DFT results

bare W(110), reaction [CH2O]* + Mo(NtBu)2(NMe2)2 → NMe2* + [CH2O]Mo(NtBu)2(NMe2)* (Mo(NtBu)2(NMe2)2 = bis(tert-butylimido)bis(dimethylamido)molybdenum) at a full inhibitor layer of trimethoxy(propyl)silane (bound by Si(nPr)(OMe)3 → SiC5H13O2* + CH2O* + ½ H2; 2.0 per nm²), 1.48 nm² cell, gas at 10 Pa | transition-state theory on rev-vdW-DF2//r²SCAN+rVV10 (remark: not checked against measurements; an unconfirmed saddle; the product can fall back, so it assumes a further step that takes 1 s; with estimated vibrations) | log10 of the site-normalized net reaction rate in s⁻¹ at 150 °C, with competing channels neglected: -34.9 | log10 of the site-normalized net reaction rate in s⁻¹ at 250 °C, with competing channels neglected: -32.0 | log10 of the site-normalized net reaction rate in s⁻¹ at 350 °C, with competing channels neglected: -30.0